Relaxed structures from a DFT study of interstitial O near the interface of ZrO2/SiO2 on Si(001)

They can include metastable forms and reference structures, such as a clean host or a free molecule. Learned potentials proposed many of the starting structures, and made any amorphous part.

A periodic cell (H4O130Si122Zr33), relaxed in r2SCAN:
289
Lattice="10.8885 0 0 0 10.8885 0 1.0815 -0.3679 38.1182" pbc="T T T"
O 3.083 8.189 0.014
O 2.906 2.678 0.263
Si 4.076 3.813 0.294
Si 2.043 6.985 0.349
O 8.371 8.063 0.324
Si 9.503 9.224 0.273
Si 1.629 1.684 0.425
Si 4.163 9.331 0.441
Si 7.236 6.922 0.513
Si 7.552 1.748 0.551
Si 9.235 3.524 0.623
Si 2.873 -0.009 1.646
Si 0.293 8.085 1.578
Si 5.724 2.723 1.693
Si 8.514 10.859 1.749
Si 8.348 5.316 1.831
Si 3.055 5.406 1.755
Si 5.676 8.137 1.8
Si 0.135 2.695 1.902
Si 4.322 1.309 3
Si 9.834 6.721 3.016
Si 1.58 9.46 3.027
Si 1.607 4.082 3.098
Si 7.086 9.507 3.082
Si 9.819 1.223 3.233
Si 6.976 4.032 3.198
Si 4.377 6.733 3.159
Si 2.975 2.657 4.423
Si 2.953 8.115 4.441
Si 8.452 8.085 4.415
Si 5.674 10.842 4.433
Si 8.39 2.63 4.503
Si 0.252 5.406 4.484
Si 0.296 10.752 4.536
Si 5.68 5.386 4.578
Si 1.652 1.281 5.827
Si 7.028 1.271 5.836
Si 4.3 3.99 5.848
Si 9.784 4.003 5.826
Si 7.104 6.746 5.842
Si 1.615 6.75 5.825
Si 9.788 9.403 5.84
Si 4.337 9.458 5.808
Si 0.262 2.628 7.194
Si 5.676 2.631 7.205
Si 2.955 5.372 7.197
Si 8.434 5.354 7.222
Si 0.251 8.057 7.224
Si 5.71 8.095 7.196
Si 2.996 10.811 7.218
Si 8.409 10.78 7.176
Si 9.768 1.248 8.532
Si 4.349 6.704 8.546
Si 4.357 1.272 8.589
Si 1.615 4.004 8.553
Si 7.047 3.976 8.553
Si 9.793 6.698 8.595
Si 1.624 9.42 8.55
Si 7.081 9.432 8.567
Si 5.741 -0.092 9.942
Si 8.392 2.587 9.918
Si 2.994 2.669 9.926
Si 5.696 5.331 9.935
Si 3 8.068 9.925
Si 11.107 10.746 9.9
Si 11.146 5.323 9.957
Si 8.417 8.052 9.96
Si 1.6 1.252 11.155
Si 9.736 3.948 11.258
Si 1.643 6.697 11.278
Si 7.049 6.674 11.303
Si 4.412 9.405 11.267
Si 9.768 9.404 11.338
Si 7.079 1.236 11.356
Si 4.371 3.987 11.351
Si 3.022 -0.036 12.49
Si 11.078 2.507 12.543
Si 5.739 2.611 12.749
Si 8.397 5.295 12.677
Si 3.007 5.39 12.693
Si 5.734 8.037 12.717
Si 11.164 8.023 12.668
Si 8.387 10.717 12.77
Si 1.554 3.912 13.766
Si 1.74 9.455 13.805
Si 4.338 1.199 14.011
Si 9.8 6.634 14.014
Si 9.802 1.173 14.052
Si 7.092 3.952 14.147
Si 4.318 6.77 14.139
Si 7.072 9.34 14.206
Si 0.622 0.027 15.249
Si 2.664 2.419 15.155
Si 10.989 5.001 15.217
Si 3.392 8.675 15.291
Si 5.2 10.301 15.306
Si 8.74 2.756 15.447
Si 5.913 5.593 15.443
Si 8.311 7.696 15.527
O 1.617 1.258 15.614
O 9.92 3.858 15.757
O 7.104 6.641 15.813
H 0.99 5.628 16.211
O 3.033 3.275 16.46
O 11.292 10.079 16.615
H 5.479 10.713 16.707
O 8.154 2.016 16.758
O 5.202 5.158 16.807
O 2.673 8.624 16.757
O 9.044 7.977 16.942
Si 1.396 9.214 17.615
O 10.063 5.687 17.782
Si 2.572 3.261 18.041
O 6.4 3.278 18.134
O 1.043 3.825 18.139
Si 9.959 7.27 18.132
O 0.542 7.938 18.068
Si 5.33 4.482 18.295
Si 7.816 2.467 18.358
O 2.636 1.729 18.495
O 9.186 3.364 18.647
O 3.801 4.092 18.716
Si 10.478 4.381 18.707
O 1.945 10.127 18.797
O 5.984 5.532 19.315
Si 2.01 0.684 19.574
O 9.319 7.455 19.57
O 11.388 1.198 19.857
O 6.522 10.472 19.999
Si 7.419 0.942 20.22
O 10.694 4.874 20.196
O 8.984 0.502 20.402
O 2.873 0.637 20.895
Si 6.269 5.406 20.924
Si 10.311 1.111 21.058
Si 9.441 7.912 21.137
O 7.8 5.036 21.341
O 10.447 9.093 21.345
O 6.898 1.772 21.495
O 5.264 4.243 21.471
O 5.99 6.805 21.636
O 7.914 8.183 21.559
Zr 6.153 9.251 21.559
O 3.309 5.941 21.709
O 10.05 2.552 21.799
Zr 9.755 4.563 21.914
O 1.623 7.848 22.146
O 4.198 8.53 22.086
O 2.85 3.301 22.189
Si 3.889 4.523 22.26
O 9.704 6.727 22.266
O 10.875 0.364 22.375
Si 3.104 7.378 22.428
O 4.954 -0.112 22.672
Zr 3.21 1.151 22.813
O 7.384 10.246 22.751
Zr 11.529 9.328 23.09
O 11.322 4.854 23.171
Zr 7.576 6.706 23.182
Zr 6.634 1.019 23.436
O 2.431 10.129 23.392
O 4.827 2.206 23.745
O 1.557 1.938 23.755
O 3.845 4.768 23.907
O 8.867 4.96 23.93
O 6.465 5.142 23.929
Zr 10.426 1.642 24.024
O 8.442 2.212 23.979
O 3.336 7.346 24.114
O 5.936 7.773 24.103
Zr 1.885 3.919 24.232
Zr 4.359 9.392 24.193
Zr 10.416 6.172 24.682
O 8.664 7.527 24.747
O 11.443 7.976 24.697
O 10.651 -0.151 24.842
O 6.004 10.332 25.038
Zr 7.527 3.747 25.108
Zr 5.06 6.132 25.052
O 3.576 0.486 25.181
O 10.978 3.198 25.344
O 1.351 5.609 25.492
O 6.65 1.81 25.584
Zr 4.573 2.338 25.767
O 2.708 3.134 25.991
O 5.6 4.157 26.08
Zr 2.106 7.436 26.07
O 3.675 8.879 26.118
O 6.666 6.418 26.463
O 8.57 9.869 26.499
O 9.76 6.133 26.6
O 3.734 6.158 26.612
Zr 8.271 7.714 26.749
Zr 6.778 -0.095 26.784
Zr 10.481 10.491 26.867
O 7.996 3.862 27.044
O 1.27 9.238 26.985
Zr 3.029 10.606 26.983
O 1.432 0.892 27.062
O 9.89 1.553 27.137
Zr 0.916 2.837 27.197
O 4.743 0.981 27.448
O 6.51 8.95 27.689
Zr 6.482 5.011 27.993
O 9.973 8.109 28.033
O 1.785 6.917 28.151
O 7.259 1.232 28.314
O 10.384 4.038 28.313
O 2.228 3.861 28.438
Zr 8.875 2.587 28.514
O 4.877 3.76 28.616
Zr 3.326 5.579 28.571
O 8.043 6.269 28.65
Zr 9.975 6.015 28.733
O 5.176 6.499 28.982
O 2.809 9.705 28.991
O 10.601 10.44 29.031
Zr 0.832 8.636 29.08
Zr 5.587 1.947 29.311
Zr 5.798 8.424 29.497
O 0.846 1.996 29.572
O 7.272 3.543 29.57
O 5.385 10.558 29.827
O 3.692 1.56 30.024
Zr 2.347 3.054 30.323
O 10.971 7.101 30.251
O 9.196 1.904 30.454
O 2.837 5.226 30.513
O 7.391 8.274 30.562
Zr 10.867 0.579 30.74
Zr 3.562 10.406 30.655
O 9.536 4.649 30.994
O 0.995 9.46 31.038
O 4.451 8.547 31.107
O 5.86 2.498 31.437
Zr 7.919 3.291 31.538
O 1.952 0.948 31.811
O 1.087 3.746 31.885
Si 7.695 8.494 32.122
O 3.562 3.486 32.207
Si 10.597 4.546 32.179
Zr 11.149 7.964 32.25
O 7.073 4.988 32.288
O 9.158 7.965 32.449
O 9.88 0.116 32.479
O 2.411 7.305 32.453
O 7.42 10.042 32.506
Zr 2.533 5.266 32.585
Si 4.843 2.663 32.684
O 11.227 5.903 32.783
O 7.849 1.799 32.903
O 3.211 9.919 32.935
O 6.524 7.66 32.98
Si 8.409 0.307 33.1
Zr 4.088 8.05 33.122
Si 2.743 0.555 33.176
O 4.239 1.23 33.168
O 4.743 6.009 33.179
Si 6.386 6.009 33.284
O 9.857 3.642 33.357
O 5.443 3.369 34.055
O 11.225 8.736 34.146
O 1.922 0.841 34.522
O 2.409 5.224 34.599
O 8.289 0.084 34.743
O 7.203 5.88 34.72
Si 10.03 3.475 34.973
O 3.429 7.652 35.056
O 11.545 2.933 35.401
Si 5.139 2.816 35.546
O 9.278 7.485 35.512
Si 10.787 8.137 35.544
O 8.861 2.523 35.554
O 3.517 2.562 35.627
O 9.652 4.928 35.587
Si 2.456 6.474 35.597
Si 7.85 1.264 35.731
O 6.239 1.609 35.745
Si 1.984 1.984 35.651
Si 8.496 6.077 35.667
O 11.851 7.006 36.007
O 5.467 3.794 36.849
O 10.814 9.217 36.833
O 1.901 1.246 37.127
O 2.893 5.851 37.081
O 7.856 6.006 37.19
O 8.157 0.748 37.255
H 5.906 9.534 37.36
H 10.858 3.626 37.457

A periodic cell (H8O261Si244Zr66, charge +1, net moment 1 μB), relaxed in HSE06:
579
Lattice="10.8885 10.8885 0 -10.8885 10.8885 0 1.0815 -0.3679 38.1182" pbc="T T T"
O -2.565 8.122 0.237
O -8.03 13.621 0.177
O 2.857 13.622 0.179
O -2.564 19.007 0.238
Si -1.422 9.273 0.281
Si -6.851 14.742 0.294
Si 4.036 14.743 0.296
Si -1.422 20.159 0.282
Si 1.6 1.732 0.428
Si 2.009 7.056 0.384
Si -6.781 9.396 0.441
Si 4.108 9.395 0.443
Si 1.599 12.62 0.429
Si 2.009 17.945 0.384
Si -3.683 6.979 0.51
Si -3.683 17.865 0.511
Si -1.706 3.579 0.633
Si -3.377 12.691 0.587
Si 7.511 12.689 0.588
Si -1.707 14.469 0.633
Si 0.248 8.153 1.56
Si -8.056 10.949 1.637
Si 2.831 10.95 1.637
Si 0.248 19.04 1.561
Si 3.032 5.465 1.727
Si -2.404 10.913 1.73
Si 8.485 10.91 1.73
Si -5.212 13.675 1.672
Si 5.676 13.674 1.671
Si 3.03 16.354 1.728
Si -2.575 5.392 1.815
Si -5.252 8.2 1.76
Si 5.637 8.198 1.762
Si -2.576 16.279 1.819
Si 0.106 2.765 1.867
Si 0.105 13.655 1.867
Si -1.1 6.802 3.008
Si -9.358 9.54 3.011
Si 1.529 9.542 3.01
Si -6.614 12.275 2.992
Si 4.273 12.276 2.991
Si -1.099 17.689 3.011
Si 1.564 4.165 3.076
Si -6.548 6.81 3.136
Si 4.342 6.807 3.138
Si -3.854 9.582 3.059
Si 7.035 9.578 3.061
Si 1.561 15.055 3.078
Si -1.102 1.299 3.204
Si -3.964 4.115 3.167
Si -1.104 12.191 3.205
Si -3.964 15.003 3.172
Si -2.539 2.717 4.443
Si 0.216 5.496 4.448
Si -7.976 8.199 4.399
Si -2.483 8.175 4.379
Si 2.912 8.199 4.395
Si -5.257 10.925 4.398
Si 5.631 10.926 4.395
Si -7.958 13.637 4.389
Si 2.93 13.639 4.388
Si -2.481 19.062 4.383
Si -5.246 5.477 4.542
Si 5.643 5.475 4.548
Si -10.629 10.842 4.506
Si 0.256 10.845 4.505
Si -2.539 13.606 4.451
Si 0.216 16.385 4.453
Si -1.154 4.099 5.776
Si 4.251 4.091 5.815
Si -3.835 6.848 5.807
Si 7.057 6.845 5.814
Si 1.566 6.857 5.789
Si -1.155 9.509 5.804
Si -6.603 9.554 5.772
Si 4.284 9.555 5.768
Si -9.281 12.268 5.795
Si -3.907 12.263 5.794
Si 1.604 12.272 5.795
Si 6.981 12.265 5.788
Si -1.156 14.99 5.785
Si 4.251 14.984 5.81
Si 1.567 17.744 5.794
Si -1.15 20.395 5.806
Si 0.21 2.733 7.136
Si 2.906 5.484 7.144
Si -5.23 8.199 7.147
Si 5.66 8.206 7.144
Si -2.527 10.895 7.127
Si 8.367 10.903 7.118
Si 0.214 13.628 7.143
Si 5.638 13.636 7.145
Si 2.914 16.374 7.146
Si -2.497 5.461 7.158
Si 0.203 8.172 7.174
Si -7.938 10.916 7.172
Si 2.95 10.92 7.167
Si -5.253 13.628 7.154
Si -2.495 16.35 7.177
Si 0.207 19.059 7.18
Si -1.171 1.372 8.488
Si -3.884 4.102 8.496
Si 1.553 4.124 8.49
Si -6.597 6.824 8.508
Si -1.154 6.821 8.536
Si 4.29 6.825 8.496
Si -9.317 9.542 8.514
Si 1.565 9.549 8.505
Si -3.863 9.552 8.511
Si 7.028 9.567 8.5
Si -6.576 12.277 8.537
Si -1.174 12.263 8.486
Si 4.307 12.288 8.526
Si -3.89 14.984 8.51
Si 1.564 15.016 8.498
Si -1.147 17.708 8.553
Si 2.937 2.793 9.841
Si 0.165 10.886 9.848
Si 11.057 10.879 9.847
Si -2.537 2.733 9.855
Si 0.192 5.446 9.879
Si -5.229 5.463 9.864
Si 5.644 5.467 9.87
Si -7.942 8.195 9.88
Si -2.529 8.181 9.891
Si 2.947 8.2 9.864
Si 8.364 8.207 9.883
Si -5.2 10.91 9.88
Si 5.702 10.945 9.861
Si -2.541 13.609 9.868
Si 2.954 13.69 9.852
Si 0.221 16.345 9.895
Si 1.556 1.393 11.094
Si 1.553 12.289 11.095
Si -1.21 4.104 11.215
Si -3.904 6.828 11.244
Si 1.554 6.845 11.2
Si 6.981 6.849 11.218
Si -6.536 9.543 11.224
Si 4.35 9.573 11.181
Si -1.195 14.99 11.197
Si 1.579 17.725 11.245
Si 4.305 4.119 11.264
Si -1.185 9.548 11.273
Si 9.704 9.549 11.286
Si -3.863 12.246 11.287
Si 7.026 12.282 11.282
Si 4.333 15.012 11.27
Si 0.169 2.674 12.45
Si -7.931 10.981 12.421
Si 2.979 11.004 12.417
Si 0.173 13.581 12.475
Si -2.558 5.475 12.603
Si 2.911 5.502 12.596
Si 0.199 8.168 12.598
Si 5.699 8.245 12.639
Si -5.258 13.588 12.639
Si -2.526 16.398 12.553
Si 3.001 16.431 12.6
Si 0.197 19.06 12.62
Si -5.209 8.189 12.664
Si -2.584 10.841 12.722
Si 8.337 10.903 12.687
Si 5.686 13.644 12.67
Si 1.694 9.586 13.717
Si 1.591 14.956 13.701
Si 1.508 4.053 13.753
Si -9.234 9.614 13.761
Si 4.029 7.15 13.877
Si -1.035 12.124 13.887
Si 4.286 12.236 13.946
Si 9.782 12.24 13.945
Si -3.887 15.022 13.876
Si -1.175 6.828 13.969
Si -6.631 12.205 13.964
Si -1.178 17.695 14
Si -6.636 6.935 14.086
Si 7.024 9.557 14.15
Si 7.006 15.027 14.063
Si -3.896 9.482 14.194
Si 2.615 2.535 15.111
Si 0.026 5.196 15.112
Si 2.632 13.427 15.099
Si 0.132 16.074 15.077
Si 0.549 0.199 15.175
Si -2.176 2.974 15.228
Si -7.632 8.788 15.245
Si 0.589 11.063 15.212
Si 3.307 8.854 15.315
Si -5.805 10.409 15.265
Si 5.131 10.465 15.263
Si -5.045 5.776 15.368
Si -2.654 7.856 15.521
Si 8.191 7.909 15.488
O 1.552 1.406 15.618
O 6.769 7.073 15.612
O 1.596 12.266 15.602
Si -2.4 14.502 15.634
O -0.805 14.798 15.594
O -1.065 4.097 15.699
O -3.832 6.774 15.806
Si -4.363 16.367 15.78
H 0.813 5.819 16.196
H 0.886 16.705 16.182
O 3.026 3.338 16.457
O 3.017 14.218 16.457
O -2.984 15.816 16.469
O 0.336 10.243 16.595
O 8.17 13.079 16.554
O -2.752 13.219 16.573
O 0.289 21.153 16.567
O 2.497 8.674 16.734
H -5.524 10.844 16.662
H 5.406 10.886 16.664
O 2.461 19.559 16.702
O 5.289 5.278 16.803
O 5.121 16.298 16.778
O -1.983 8.108 17.003
O -2.059 18.907 17.002
Si 1.286 9.368 17.601
Si 1.255 20.272 17.552
O 6.46 14.423 17.922
Si 2.549 3.4 18.005
O -0.87 5.935 18.047
Si 2.576 14.266 18.016
O 1.034 4.004 18.112
Si 7.85 13.605 18.055
O -0.8 16.804 18.07
Si -3.03 13.576 18.15
O -4.511 14.25 18.243
O 1.065 14.868 18.16
Si 5.313 15.527 18.181
Si -1.123 18.379 18.244
O 0.288 19.167 18.217
Si -1.111 7.521 18.258
O 0.337 8.25 18.257
Si -5.579 15.464 18.272
O -1.688 3.498 18.525
O 2.627 1.921 18.62
O 2.648 12.78 18.616
O -1.665 14.367 18.6
O 3.771 4.247 18.679
Si -0.415 4.513 18.7
O -8.95 10.282 18.706
O 1.97 10.262 18.747
O 3.825 15.084 18.674
Si -0.38 15.386 18.747
O -3.259 12.244 18.991
O 7.462 12.401 19.032
O -4.945 5.541 19.364
O 5.93 5.562 19.391
Si 2.059 11.649 19.592
Si -8.851 11.654 19.569
O -1.857 7.779 19.694
O -1.876 18.629 19.681
O 0.538 1.25 19.964
O 0.549 12.122 19.967
O -4.22 10.05 20.065
O 6.638 10.103 20.051
O -0.194 4.738 20.271
Si -3.32 11.385 20.347
Si 7.518 11.453 20.331
O -0.16 15.627 20.314
O 9.105 11.145 20.531
O -1.746 11.077 20.632
Si -4.517 5.183 20.89
O -7.969 11.473 20.902
O 2.939 11.481 20.925
Si -4.507 16.08 20.909
Si -0.514 1.021 21.144
O -3.073 4.534 21.165
Si -0.477 11.892 21.173
O -3.063 15.427 21.176
Si -1.689 8.001 21.302
Si -1.686 18.877 21.283
Zr -4.918 8.791 21.397
Zr 5.982 8.813 21.382
O -5.602 15.041 21.534
O 5.274 15.043 21.526
O -4.532 6.653 21.585
O 6.366 6.66 21.604
O -0.506 19.831 21.645
O -0.511 8.942 21.701
O -3.834 12.103 21.691
O 7.053 12.118 21.717
O 3.263 5.758 21.776
O 3.25 16.645 21.777
Zr -1.176 4.463 21.904
Zr -1.171 15.344 21.926
O -0.863 2.409 21.966
O -6.766 8.23 21.965
O 4.144 8.229 21.964
O -0.842 13.283 21.982
O -1.574 6.584 22.132
O -3.036 8.569 22.108
O 7.861 8.577 22.088
O -1.567 17.476 22.142
O 2.855 3.152 22.242
Si 3.898 4.366 22.297
O 1.557 7.68 22.267
O 2.846 14.041 22.256
Si 3.889 15.254 22.297
O 1.538 18.56 22.271
O 0.224 11.171 22.444
O 11.029 11.162 22.426
Si 3.027 7.184 22.484
Si 3.01 18.069 22.486
O -5.519 10.284 22.664
O 5.396 10.274 22.675
Zr -7.752 11.919 22.825
Zr 3.131 11.922 22.855
O 0.393 4.799 23.239
Zr 0.705 9.219 23.234
Zr 0.683 20.11 23.214
O 0.395 15.688 23.258
Zr -3.307 6.641 23.421
O -8.313 9.962 23.366
O 2.604 9.953 23.383
Zr -3.304 17.533 23.426
Zr -4.309 11.754 23.604
Zr 6.579 11.757 23.621
O -6.012 12.822 23.668
O 4.874 12.824 23.683
O 1.601 1.813 23.815
O 3.859 4.584 23.948
O -4.42 5.028 23.948
O 1.613 12.711 23.859
O 3.858 15.481 23.949
O -4.416 15.914 23.949
O -2.033 4.88 24.028
O -2.032 15.772 24.035
Zr -0.458 1.54 24.061
O 3.357 7.206 24.149
O -5.008 7.628 24.136
Zr -0.446 12.43 24.079
O -2.471 12.889 24.095
O 8.411 12.89 24.102
O 5.889 7.623 24.157
Zr -6.46 9.216 24.243
O 3.345 18.099 24.15
Zr 1.849 3.826 24.258
Zr 4.446 9.208 24.251
Zr 1.854 14.724 24.279
Zr -0.462 6.025 24.842
O 0.579 7.831 24.794
Zr -0.463 16.921 24.849
O 0.574 18.727 24.789
O -2.16 7.448 24.881
O -0.246 10.618 24.86
O 10.639 10.621 24.855
O -2.16 18.343 24.889
O -4.655 10.17 24.982
O 6.234 10.17 24.999
Zr 5.035 5.933 25.111
Zr 5.033 16.83 25.109
O -7.178 11.199 25.191
O 3.714 11.207 25.204
Zr -3.377 14.511 25.15
Zr 7.509 14.516 25.15
O 0.115 3.072 25.358
O 0.112 13.963 25.375
O 1.381 5.478 25.564
O -4.312 12.581 25.617
O 6.576 12.585 25.632
O 1.378 16.375 25.576
Zr -6.354 13.085 25.817
Zr 4.537 13.088 25.837
O 2.712 3.016 25.996
O 2.716 13.915 26.017
Zr 2.145 7.31 26.149
O -7.177 8.767 26.148
O -5.298 14.902 26.063
O 5.592 14.911 26.064
Zr 2.142 18.207 26.147
O 3.712 8.763 26.15
O -4.186 6.282 26.454
O 6.703 6.275 26.46
O 3.757 6.027 26.645
O -2.285 9.769 26.633
O 8.605 9.772 26.642
O 3.758 16.922 26.644
O -1.102 6.007 26.717
O -1.106 16.895 26.723
Zr -2.582 7.589 26.893
Zr 8.304 7.59 26.9
Zr -0.366 10.418 26.929
Zr 10.523 10.427 26.923
Zr -4.077 10.659 26.864
Zr 6.812 10.659 26.879
O 1.474 0.787 27.006
O -2.895 3.758 27.046
O 1.29 9.129 27.018
Zr -7.858 10.47 27.043
Zr 3.031 10.467 27.045
O 1.474 11.672 27.01
O -2.897 14.64 27.046
O 1.286 20.021 27.017
O -0.952 1.468 27.171
O -0.954 12.348 27.172
Zr 0.943 2.731 27.267
Zr 0.943 13.615 27.281
O -6.175 11.789 27.461
O 4.717 11.785 27.473
O -4.394 8.842 27.699
O 6.498 8.838 27.705
Zr -4.383 4.92 28.025
Zr -4.381 15.806 28.029
O -0.902 7.953 28.137
O -0.907 18.836 28.146
O 1.899 6.87 28.197
O 1.903 17.766 28.199
O -0.492 3.932 28.334
O -3.626 12.032 28.304
O 7.268 12.035 28.312
O -0.497 14.815 28.339
O 2.258 3.761 28.456
Zr -1.997 13.378 28.546
Zr 8.896 13.385 28.548
O 2.253 14.658 28.466
Zr 3.368 5.468 28.647
O -5.97 14.568 28.61
O 4.919 14.564 28.603
Zr 3.366 16.363 28.647
O -2.854 6.192 28.677
O -2.856 17.076 28.685
Zr -0.922 5.881 28.886
Zr -0.925 16.765 28.892
O -5.675 6.4 28.99
O 5.212 6.399 28.993
O -8.089 9.689 29.023
O 2.803 9.685 29.026
O -0.26 10.34 29.026
O 10.626 10.341 29.022
Zr 0.843 8.523 29.134
Zr 0.838 19.412 29.133
Zr -5.283 12.771 29.352
Zr 5.609 12.774 29.356
O 0.889 1.884 29.532
Zr -5.101 8.336 29.545
Zr 5.787 8.332 29.55
O 0.895 12.771 29.532
O -3.584 14.349 29.564
O 7.305 14.354 29.564
O -5.479 10.5 29.809
O 5.413 10.498 29.813
O -7.159 12.403 30.038
O 3.733 12.403 30.044
O 0.162 6.965 30.266
O 0.164 17.851 30.268
Zr 2.343 2.966 30.364
O -1.644 12.745 30.438
O 9.243 12.747 30.439
Zr 2.347 13.856 30.368
O 2.869 5.107 30.525
O 2.881 15.998 30.529
O -3.495 8.235 30.551
O 7.394 8.232 30.555
Zr -7.275 10.366 30.679
Zr 3.617 10.366 30.682
Zr 0.001 11.377 30.757
Zr 10.887 11.377 30.754
O -1.329 4.637 30.936
O -1.331 15.526 30.939
O 0.931 9.371 31.048
O 0.928 20.26 31.046
O -6.443 8.494 31.073
O 4.446 8.492 31.077
O -5.033 13.381 31.42
O 5.856 13.386 31.422
Zr -2.964 14.137 31.572
Zr 7.925 14.139 31.573
O 1.952 0.875 31.777
O 1.953 11.764 31.78
O 1.071 3.69 31.86
O 1.072 14.582 31.857
Si -3.17 8.428 32.12
Si 7.719 8.426 32.124
O 3.53 3.404 32.225
Si -0.295 4.504 32.157
O 3.528 14.291 32.231
Si -0.295 15.393 32.159
O -3.804 4.941 32.271
Zr 0.281 7.895 32.326
O -3.805 15.826 32.271
Zr 0.281 18.783 32.326
O 2.431 7.221 32.438
O -1.706 7.877 32.382
O 2.431 18.112 32.438
O -1.706 18.764 32.384
O -3.424 9.969 32.508
O 7.463 9.968 32.511
O -1.004 10.981 32.461
O 9.882 10.981 32.459
Zr 2.532 5.193 32.643
Zr 2.532 16.083 32.644
Si -6.051 13.492 32.687
Si 4.838 13.493 32.691
O 0.356 5.834 32.783
O -3.053 12.612 32.819
O 7.833 12.612 32.818
O 0.356 16.723 32.786
O -4.357 7.6 32.944
O 6.532 7.598 32.947
O -7.685 9.854 32.876
O 3.206 9.854 32.879
Si -2.471 11.146 33.113
Si 8.416 11.146 33.113
O -6.635 12.02 33.066
O 4.256 12.02 33.068
O 4.756 5.961 33.162
Zr -6.808 7.976 33.154
Zr 4.08 7.974 33.157
Si -8.144 11.379 33.163
Si 2.747 11.379 33.165
O 4.756 16.851 33.161
O -1.089 3.61 33.289
Si -4.489 5.955 33.289
Si 6.4 5.952 33.29
O -1.086 14.497 33.29
O -5.452 14.195 34.033
O 5.437 14.197 34.036
O 0.305 8.721 34.131
O 0.304 19.61 34.131
O 1.927 0.796 34.488
O 1.929 11.684 34.49
O 2.433 5.231 34.604
O 2.436 16.12 34.604
O -3.679 5.848 34.701
O -2.615 10.969 34.737
O 8.274 10.97 34.737
O -3.678 16.733 34.702
Si -0.883 3.448 34.938
Si -0.882 14.335 34.939
O 3.422 7.634 35.011
O 3.423 18.525 35.009
O 0.637 2.89 35.298
O 0.638 13.778 35.299
O -1.619 7.467 35.45
O 3.497 2.53 35.532
O -1.243 4.913 35.507
O -2.072 13.399 35.462
O 3.498 13.418 35.533
O 8.815 13.4 35.461
O -1.242 15.8 35.508
O -1.619 18.353 35.451
Si 1.968 1.949 35.635
Si 2.448 6.475 35.632
Si -0.13 8.145 35.564
Si 1.969 12.837 35.636
Si -5.768 13.679 35.559
Si 5.121 13.68 35.561
Si 2.449 17.365 35.631
Si -0.13 19.033 35.564
Si -2.392 6.063 35.675
O -4.671 12.466 35.709
O 6.218 12.467 35.712
Si -2.392 16.949 35.676
Si -3.06 12.142 35.752
Si 7.829 12.142 35.752
O 0.947 7.002 35.936
O 0.948 17.89 35.934
O -0.084 9.225 36.808
O -5.448 14.678 36.813
O 5.44 14.68 36.815
O -0.084 20.112 36.809
O 1.886 1.247 37.096
O 2.877 5.906 37.095
O 1.886 12.136 37.097
O 2.879 16.796 37.094
O -3.022 6.009 37.172
O -3.022 16.895 37.173
H -5.054 9.602 37.35
O -2.731 11.685 37.258
O 8.16 11.685 37.258
H -0.141 3.638 37.425
H 5.837 9.601 37.353
H -0.142 14.532 37.426
O -6.786 7.899 38.092
O 4.103 7.898 38.091
